With DD-PBE0 on HSE06 geometries, we obtain for a pair made of a substitutional Ca impurity at the Hf site and a substitutional F impurity at the O site in baddeleyite-type HfO2 (charge 0, spin 1/2, on the O site with 3 Hf at a mean 2.08 Å, about C1 symmetry, nucleus: O with 1 O at 2.13 Å and 4 Hf at 2.21 to 2.34 Å, 2.13 Å from the atom with the most spin) (remark: this charge is never the stable one) an isotropic ¹⁷O hyperfine coupling a of -67.3 MHz, an axial ¹⁷O hyperfine coupling b (A∥ = a + 2b) of -58.4 MHz, a quadrupole coupling eQVzz/h of ¹⁷O of -5.70 MHz and a net spin on the atom (in its Voronoi cell) of 0.356 electrons.
Calculations on a pair made of a substitutional Mg impurity at the Al site and a substitutional Zr impurity at the Al site in alpha-Al2O3 (charge +1, spin 1/2, about C1 symmetry, nucleus: O with 3 Al at 1.84 to 2.02 Å and 1 Mg at 2.37 Å, with the most spin) with DD-PBE0 on HSE06 geometries yield an isotropic ¹⁷O hyperfine coupling a of -57.2 MHz, an axial ¹⁷O hyperfine coupling b (A∥ = a + 2b) of -104 MHz, a quadrupole coupling eQVzz/h of ¹⁷O of -11.3 MHz and a net spin on the atom (in its Voronoi cell) of 0.655 electrons.
Calculations on a substitutional Ag impurity at the In site in bixbyite In2O3 (charge +1, spin 1/2, on the In site with 6 O at a mean 2.18 Å, about Ci symmetry, nucleus: O with 1 Ag at 2.04 Å and 3 In at 2.21 to 2.26 Å, 2.04 Å from the atom with the most spin, mean of 4 alike) with DD-PBE0 on HSE06 geometries yield an isotropic ¹⁷O hyperfine coupling a of -9.23 MHz, an axial ¹⁷O hyperfine coupling b (A∥ = a + 2b) of -6.61 MHz, a quadrupole coupling eQVzz/h of ¹⁷O of -7.47 MHz and a net spin on the atom (in its Voronoi cell) of 0.035 electrons.
With DD-PBE0 on HSE06 geometries, we obtain for a pair made of a substitutional La impurity at the Zr site and a substitutional N impurity at the O site in baddeleyite (ZrO2) (charge -1, spin 1/2, on the O site with 4 Zr at a mean 2.21 Å, about C1 symmetry, nucleus: O with 2 Zr at 1.98 to 2.07 Å and 1 La at 2.24 Å, 4.49 Å from the atom with the most spin) (remark: this charge is never the stable one) an isotropic ¹⁷O hyperfine coupling a of -8.16 MHz, an axial ¹⁷O hyperfine coupling b (A∥ = a + 2b) of -2.95 MHz, a quadrupole coupling eQVzz/h of ¹⁷O of 1.35 MHz and a net spin on the atom (in its Voronoi cell) of 0.017 electrons.
Calculations on As on Si's site next to Ga on Si's site in α-quartz SiO2 in P3221 (charge +1, spin 1/2, about C1 symmetry, nucleus: O with 1 Si at 1.70 Å and 1 Ga at 1.94 Å, with the most spin) with HSE06 hybrid DFT (remark: HSE06, which gave the structure, may spread the hole too far) yield an isotropic ¹⁷O hyperfine coupling a of -49.6 MHz, an axial ¹⁷O hyperfine coupling b (A∥ = a + 2b) of -128 MHz, a quadrupole coupling eQVzz/h of ¹⁷O of -13.4 MHz, a field-gradient asymmetry η of 0.55, a net spin on the atom (in its Voronoi cell) of 0.849 electrons and a net s spin on the atom (in its PAW sphere) of 0.012 electrons.
Calculations on a pair made of an O vacancy defect and an Y vacancy defect in cubic Y2O3 (charge -2, spin 1/2, on the Y site with 6 O at a mean 2.28 Å, about C1 symmetry, nucleus: O with 4 Y at 2.25 to 2.35 Å, 2.35 Å from the atom with the most spin) with PBEsol on HSE06 geometries yield an isotropic ¹⁷O hyperfine coupling a of -10.9 MHz, an axial ¹⁷O hyperfine coupling b (A∥ = a + 2b) of -2.22 MHz, a quadrupole coupling eQVzz/h of ¹⁷O of 0.50 MHz and a net spin on the atom (in its Voronoi cell) of 0.042 electrons.
With DD-PBE0 on HSE06 geometries, we obtain for a substitutional K impurity at the Ga site in monoclinic Ga2O3 (charge +1, spin 3/2, on the Ga site with 4 O at a mean 1.84 Å, about C1 symmetry, nucleus: O with 3 Ga at 1.86 to 1.99 Å, 5.31 Å from the atom with the most spin) (remark: a lower, rearranged state exists) an isotropic ¹⁷O hyperfine coupling a of -14.0 MHz, an axial ¹⁷O hyperfine coupling b (A∥ = a + 2b) of -16.6 MHz, a quadrupole coupling eQVzz/h of ¹⁷O of 2.71 MHz and a net spin on the atom (in its Voronoi cell) of 0.293 electrons.
With HSE06 hybrid DFT, we obtain for a substitutional Cr impurity at the La site in hexagonal La2O3 in P-3m1, #164 (charge +1, spin 1, about C3v symmetry, nucleus: O with 1 Cr at 1.77 Å and 3 La at 2.62 to 2.69 Å, 1.77 Å from the atom with the most spin, mean of 3 alike) an isotropic ¹⁷O hyperfine coupling a of 1.33 MHz, an axial ¹⁷O hyperfine coupling b (A∥ = a + 2b) of -6.28 MHz, a quadrupole coupling eQVzz/h of ¹⁷O of -2.51 MHz, a field-gradient asymmetry η of 0.76, a net spin on the atom (in its Voronoi cell) of 0.013 electrons and a net s spin on the atom (in its PAW sphere) of -0.001 electrons.
Calculations on a pair made of a Si-on-C antisite defect and an O interstitial defect in 4H-SiC in P6_3mc, #186 (4H polytype, charge -1, spin 1/2, on the hexagonal site of C, about Cs symmetry, nucleus: O with 4 Si at 1.82 to 1.90 Å, part of the defect, 1.82 Å from the atom with the most spin) with r2SCAN on HSE06 geometries (remark: this charge is never the stable one; in a test radical the isotropic part was over 25% off the all-electron value) yield an isotropic ¹⁷O hyperfine coupling a of -91.1 MHz and an axial ¹⁷O hyperfine coupling b (A∥ = a + 2b) of -24.7 MHz.
Calculations on a pair made of a substitutional W impurity at the Hf site and a substitutional Y impurity at the Hf site in ordered Hf0.5Zr0.5O2 in Pc, #7 (polar orthorhombic phase, Hf and Zr in alternate (001) planes, charge 0, spin 1/2, about C1 symmetry, nucleus: O with 1 W at 1.89 Å, 1 Zr at 2.21 Å and 1 Y at 2.35 Å, 1.89 Å from the atom with the most spin) with PBEsol on HSE06 geometries yield an isotropic ¹⁷O hyperfine coupling a of 1.49 MHz, an axial ¹⁷O hyperfine coupling b (A∥ = a + 2b) of -10.4 MHz, a quadrupole coupling eQVzz/h of ¹⁷O of 3.29 MHz and a net spin on the atom (in its Voronoi cell) of 0.074 electrons.
With PBEsol on HSE06 geometries, we obtain for a substitutional Cu impurity at the Ge site in rutile GeO2 in P4_2/mnm, #136 (charge -2, spin 1/2, about C2h symmetry, nucleus: O with 2 Ge at 1.79 Å and 1 Cu at 2.05 Å, 2.05 Å from the atom with the most spin, mean of 2 alike) an isotropic ¹⁷O hyperfine coupling a of 11.3 MHz, an axial ¹⁷O hyperfine coupling b (A∥ = a + 2b) of -4.13 MHz, a quadrupole coupling eQVzz/h of ¹⁷O of 7.08 MHz and a net spin on the atom (in its Voronoi cell) of 0.015 electrons.
With r2SCAN on HSE06 geometries, we obtain for a pair made of a substitutional N impurity at the O site and a substitutional Na impurity at the Mg site in magnesium oxide (MgO) (charge +3, spin 1/2, about C1 symmetry, nucleus: O with 5 Mg at 2.02 to 2.14 Å and 1 Na at 2.27 Å, 2.47 Å from the atom with the most spin) (remark: in a test radical the isotropic part was over 25% off the all-electron value) an isotropic ¹⁷O hyperfine coupling a of -18.0 MHz and an axial ¹⁷O hyperfine coupling b (A∥ = a + 2b) of -14.5 MHz.
Calculations on a substitutional Cr impurity at the Si site in sinoite (Si2N2O) (charge +1, spin 1/2, about C1 symmetry, nucleus: O with 1 Si at 1.65 Å and 1 Cr at 1.70 Å, 1.7 Å from the atom with the most spin) with PBEsol on HSE06 geometries yield an isotropic ¹⁷O hyperfine coupling a of 2.27 MHz, an axial ¹⁷O hyperfine coupling b (A∥ = a + 2b) of -5.57 MHz, a quadrupole coupling eQVzz/h of ¹⁷O of -3.61 MHz and a net spin on the atom (in its Voronoi cell) of 0.021 electrons.
Calculations on a Si vacancy defect in ZrSiO4 in I4_1/amd, #141 (charge 0, spin 1, about C1 symmetry, nucleus: O with 1 O at 1.20 Å, part of the defect and with the most spin) with HSE06 hybrid DFT (remark: a lower, rearranged state exists; the state is in doubt) yield an isotropic ¹⁷O hyperfine coupling a of -44.3 MHz, an axial ¹⁷O hyperfine coupling b (A∥ = a + 2b) of 50.2 MHz, a quadrupole coupling eQVzz/h of ¹⁷O of -8.44 MHz, a field-gradient asymmetry η of 0.04, a net spin on the atom (in its Voronoi cell) of 1.056 electrons and a net s spin on the atom (in its PAW sphere) of 0.016 electrons.
With r2SCAN on HSE06 geometries, we obtain for a pair made of a Si-on-Hf antisite defect and a substitutional Y impurity at the Hf site in HfSiO4 in I4_1/amd, #141 (charge -2, spin 1/2, about C1 symmetry, nucleus: O with 2 Si at 1.65 to 1.74 Å and 1 Y at 2.32 Å, 1.74 Å from the atom with the most spin) (remark: in a test radical the isotropic part was over 25% off the all-electron value) an isotropic ¹⁷O hyperfine coupling a of -29.9 MHz and an axial ¹⁷O hyperfine coupling b (A∥ = a + 2b) of -7.34 MHz.